First-principles data

Compound  Space group  System  Functional  Remark  Result
Cr2C  No. 166  (11-20) surface plane, 4.1 Å film  GGA-PBEsol  -  work function φ 4.18 eV
BaYPd2Ga2  No. 164  (11-20) surface plane, 6.8 Å film  r2SCAN+SOC  doubtful: it includes the strain energy of another functional's geometry  E_surf 1.02 J/m2